Within r²SCAN, rhombohedral Y$_3$Ag$_2$Al$_7$ (space group R$\bar{3}$m) is found to have an elastic constant (C11) of 175 GPa, an elastic constant (C12) of 42.9 GPa, an elastic constant (C13) of 52.1 GPa, an elastic constant (C33) of 184 GPa, an elastic constant (C44) of 60.0 GPa and an elastic constant (C14) of -3.6 GPa.

tetragonal LaScAg$_2$ (space group P4/mmm) was studied in r²SCAN, where its elastic constant (C11) equals 83.6 GPa, its elastic constant (C12) equals 51.5 GPa, its elastic constant (C13) equals 59.9 GPa, its elastic constant (C33) equals 110 GPa, its elastic constant (C44) equals 27.4 GPa and its elastic constant (C66) equals 40.2 GPa.

Within r²SCAN, orthorhombic ErPtZn (space group Pnma) is found to have an elastic constant (C44) of 60.6 GPa, an elastic constant (C55) of 29.4 GPa and an elastic constant (C66) of 41.6 GPa.

MgZrAgAu (space group F-43m) was studied in r²SCAN, where its elastic constant (C11) equals 142 GPa, its elastic constant (C12) equals 101 GPa and its elastic constant (C44) equals 58.8 GPa.

tetragonal Sc$_4$Ir$_3$Zn (space group I4/mmm) was studied in r²SCAN, where its elastic constant (C11) equals 245 GPa, its elastic constant (C12) equals 97.1 GPa, its elastic constant (C13) equals 117 GPa, its elastic constant (C33) equals 207 GPa, its elastic constant (C44) equals 77.2 GPa and its elastic constant (C66) equals 51.0 GPa.

Within r²SCAN, tetragonal NbMo$_2$ (space group I4/mmm) is found to have an elastic constant (C11) of 435 GPa, an elastic constant (C12) of 145 GPa, an elastic constant (C13) of 147 GPa, an elastic constant (C33) of 413 GPa, an elastic constant (C44) of 82.3 GPa and an elastic constant (C66) of 81.7 GPa.

orthorhombic YPd$_2$Ga (space group Pnma) was studied in r²SCAN, where its elastic constant (C11) equals 138 GPa, its elastic constant (C12) equals 113 GPa, its elastic constant (C13) equals 95.2 GPa, its elastic constant (C22) equals 196 GPa, its elastic constant (C23) equals 87.0 GPa and its elastic constant (C33) equals 156 GPa.

Within r²SCAN, Sc2Cu3 (space group Fdd2) is found to have an elastic constant (C44) of 21.6 GPa, an elastic constant (C55) of 23.8 GPa and an elastic constant (C66) of 36.3 GPa.

monoclinic Eu(BF$_4$)$_2$ (space group C2/m) was studied in r²SCAN, where its elastic constant (C11) equals 117 GPa, its elastic constant (C12) equals 37.1 GPa, its elastic constant (C13) equals 40.6 GPa, its elastic constant (C22) equals 107 GPa, its elastic constant (C23) equals 19.8 GPa and its elastic constant (C33) equals 65.9 GPa.

Within r²SCAN, orthorhombic YCo$_2$Zn$_3$ (space group Imma) is found to have an elastic constant (C44) of 59.0 GPa, an elastic constant (C55) of 56.8 GPa and an elastic constant (C66) of 46.3 GPa.

Within r²SCAN, Hf3ZrGe2 (space group Fmm2) is found to have an elastic constant (C44) of 88.6 GPa, an elastic constant (C55) of 116 GPa and an elastic constant (C66) of 117 GPa.

Sr2Rh2Zn (space group Immm) was studied in r²SCAN, where its elastic constant (C11) equals 112 GPa, its elastic constant (C12) equals 74.3 GPa, its elastic constant (C13) equals 32.3 GPa, its elastic constant (C22) equals 103 GPa, its elastic constant (C23) equals 40.6 GPa and its elastic constant (C33) equals 102 GPa.

Within r²SCAN, tetragonal Zr$_3$Se (space group P4$_2$/n) is found to have an elastic constant (C16) of -3.8 GPa.

Within r²SCAN, orthorhombic BaZnF$_4$ (barium zinc fluoride) (space group Pnma) is found to have an elastic constant (C44) of 28.7 GPa, an elastic constant (C55) of 18.4 GPa and an elastic constant (C66) of 44.3 GPa.

monoclinic LiEu$_2$Fe$_2$N$_3$ (space group C2/c) was studied in r²SCAN, where its elastic constant (C11) equals 142 GPa, its elastic constant (C12) equals 44.9 GPa, its elastic constant (C13) equals 69.6 GPa, its elastic constant (C22) equals 185 GPa, its elastic constant (C23) equals 42.4 GPa and its elastic constant (C33) equals 133 GPa.

Within r²SCAN, Ba2MgGa3Al4 (space group P-4m2) is found to have an elastic constant (C11) of 91.7 GPa, an elastic constant (C12) of 27.8 GPa, an elastic constant (C13) of 32.3 GPa, an elastic constant (C33) of 93.8 GPa, an elastic constant (C44) of 48.4 GPa and an elastic constant (C66) of 41.3 GPa.

MgAu2Al2 (space group Pmmn) was studied in r²SCAN, where its elastic constant (C11) equals 174 GPa, its elastic constant (C12) equals 55.6 GPa, its elastic constant (C13) equals 84.4 GPa, its elastic constant (C22) equals 174 GPa, its elastic constant (C23) equals 80.4 GPa and its elastic constant (C33) equals 146 GPa.

Sr4ZnGa3 (space group Pmm2) was studied in r²SCAN, where its elastic constant (C11) equals 75.0 GPa, its elastic constant (C12) equals 14.6 GPa, its elastic constant (C13) equals 17.8 GPa, its elastic constant (C22) equals 51.1 GPa, its elastic constant (C23) equals 26.7 GPa and its elastic constant (C33) equals 34.3 GPa.

Within r²SCAN, Ca2Co3As4 (space group P-4m2) is found to have an elastic constant (C11) of 189 GPa, an elastic constant (C12) of 39.9 GPa, an elastic constant (C13) of 57.2 GPa, an elastic constant (C33) of 128 GPa, an elastic constant (C44) of 57.2 GPa and an elastic constant (C66) of 51.1 GPa.

monoclinic Ca$_2$ZnPtO$_6$ (space group P2$_1$/c) was studied in r²SCAN, where its elastic constant (C11) equals 204 GPa, its elastic constant (C12) equals 111 GPa, its elastic constant (C13) equals 117 GPa, its elastic constant (C22) equals 216 GPa, its elastic constant (C23) equals 126 GPa and its elastic constant (C33) equals 216 GPa.

triclinic C$_{20}$H$_{32}$Cl$_9$In$_3$P$_4$ (space group P1) was studied in r2SCAN+rVV10, where its elastic constant (C24) equals 0.2 GPa, its elastic constant (C25) equals 0.7 GPa, its elastic constant (C26) equals 0.1 GPa, its elastic constant (C34) equals 0.1 GPa, its elastic constant (C35) equals 0.7 GPa and its elastic constant (C36) equals 0.0 GPa.

Within r²SCAN, LaRh2Zn3 (space group P6/mmm) is found to have an elastic constant (C11) of 145 GPa, an elastic constant (C12) of 91.6 GPa, an elastic constant (C13) of 101 GPa, an elastic constant (C33) of 208 GPa and an elastic constant (C44) of 53.1 GPa.

Within r²SCAN, Pd4PtSn (space group Cmmm) is found to have an elastic constant (C44) of 83.2 GPa, an elastic constant (C55) of 49.4 GPa and an elastic constant (C66) of 78.1 GPa.

monoclinic Mg$_2$NiWO$_6$ (space group P2$_1$/c) was studied in r2SCAN+U, where its elastic constant (C11) equals 262 GPa, its elastic constant (C12) equals 122 GPa, its elastic constant (C13) equals 97.3 GPa, its elastic constant (C22) equals 350 GPa, its elastic constant (C23) equals 119 GPa and its elastic constant (C33) equals 244 GPa.